| compound | symmetry | case | method | remark | result |
|---|---|---|---|---|---|
| Pt5PdS12 | C2/m | +1.6% uniaxial strain along [100], other dimensions held | HSE06+D3(BJ) | - | calculated Eg 1.21 eV |
| C10H16N2O8Pd | P1 | at 1.5 GPa | evGW0@PBEsol | - | calculated Eg 5.60 eV |
| Na2LiAsSe4 | I-4 | - | PET-OMat-S (machine-learned potential) | - | average volume per atom 26.5 Å3/atom |
| Mg4Au3Ge | R-3m | - | SCAN | - | calculated Eg 0.00 eV |
| PbMg2Se2Te | P3m1 | - | SCAN | - | average volume per atom 25.0 Å3/atom |
| MoCr4Zn | F-43m | - | DFT-HSE06 | - | density of states N(E) averaged over approximately EF ± 0.2 eV 0.274 states/eV per atom; VRH shear modulus G 111.8 GPa; Hill-averaged Young's modulus 291.7 GPa; C11 365.4 GPa; C12 189.3 GPa; C44 131.2 GPa |
| BaSr3O3 | Imm2 | - | vdW-DF3-opt2 | doubtful: it includes the strain energy of another functional's geometry | ΔE relative to the R3m configuration -0.892 meV per atom |
| monoclinic CoGe | C2/m | - | PET-OMat-S (machine-learned potential) | - | average volume per atom 13.4 Å3/atom |
| ordered WVS0.5Se3.5 | P3m1 | - | rev-vdW-DF2 | - | net magnetic moment μ 0.13 μ_B/atom |
| RbScS2 | P6_3/mmc | - | r2SCAN+D3(BJ)+SOC | - | electron effective mass m* 0.68 mₑ |
| Ho2NdNiAl11 | Imm2 | - | DFT-PBE | - | a-axis length 4.148 Å; lattice parameter b 12.34 Å; lattice constant c 11.30 Å |
| MoP2 | C2/m | - | DFT-PBEsol | - | average volume per atom 14.3 Å3/atom |
| Ta12CoRh3 | Fm-3 | - | DFT-PBEsol | - | calculated Eg 0.00 eV |
| GaAl2P3 | Cc | +2% uniaxial strain along [100] | DFT-PBEsol | - | orientationally averaged effective hole mass (harmonic average) 0.302 mₑ; E_strain 3.145 meV per atom; tension-positive uniaxial stress 2.534 GPa |
| Cs2AgCl | Cmcm | - | SevenNet-0 (machine-learned potential) | - | frequency of the lowest Γ-point optical mode (negative values denote imaginary frequencies) 24.74 1/cm |
| CuAuSn8 | C222 | +0.8% biaxial strain in the (010) plane | DFT-r2SCAN | - | average volume per atom 24.8 Å3/atom |
| C7H5AtO2 | P2_1 | - | rVV10 | - | frequency of the lowest Γ-point optical mode (negative values denote imaginary frequencies) 26.08 1/cm |
| BaCaZnSe3 | Cm | - | EV93 | - | calculated Eg 2.34 eV |
| RhSbS | Pmn2_1 | +1.5% uniaxial strain along [100], other dimensions held | DFT-PBEsol | - | calculated Eg 0.00 eV |
| SrPdBr6 | R-3 | +2% uniaxial strain along [1-100] | DD-r2SCANH | - | calculated minimum direct band gap 2.112 eV |
| Sc3B2N5 | I-4m2 | - | B3PW91 | - | calculated Eg 2.25 eV |
| Cd2Hg2SSe2Te | Amm2 | - | DFT-r2SCAN | - | heat of formation -0.44 eV per atom |
| Na5BiO5 | C2/m | - | SevenNet-0 (machine-learned potential) | - | heat of formation -1.40 eV per atom |
| Nb8AlCo3Mo4 | Pm-3m | - | DFT-r2SCAN | - | spectral reflectance at 589 nm 60.38 %; index of refraction n for 589 nm light 4.590; extinction coefficient k at 589 nm 3.885; index of refraction n for 193 nm light 1.049; extinction coefficient k at 193 nm 2.907 |
| TiRh3B | Pm-3m | - | DFT-r2SCAN | - | VRH shear modulus G 104.2 GPa; Hill-averaged Young's modulus 272.7 GPa; C11 441.4 GPa; C12 134.9 GPa; C44 80.13 GPa; Hill-averaged Poisson ratio 0.308 |
| ScHfNi4Al2 | P-6m2 | - | HSEsol | without LO-TO splitting | maximum zone-center phonon frequency (no LO-TO splitting) 363 1/cm |
| ordered Cd0.2Zn0.8Se | I4/mmm | on the lattice of PbZn4Se5 | DFT (LDA) | - | density of states N(E) averaged over approximately EF ± 0.2 eV 0.382 states/eV per atom |
| Hf4Co3Au | Pm | on the lattice of Hf4Pt3Au | DFT-PBEsol | - | density of states N(E) averaged over approximately EF ± 0.2 eV 0.838 states/eV per atom |
| B7N3Sb2As2 | P1 | - | DFT-PBEsol | - | average volume per atom 10.9 Å3/atom |
| NiSbSn | R-3m | - | DFT-PBEsol | - | heat of formation -0.16 eV per atom |
| Ti6In2N | P4/mmm | - | vdW-DF3-opt1 | doubtful: it includes the strain energy of another functional's geometry | heat of formation -0.62 eV per atom |
| CeIrCoSi2 | I-4m2 | - | DFT-PBEsol | - | average volume per atom 15.6 Å3/atom |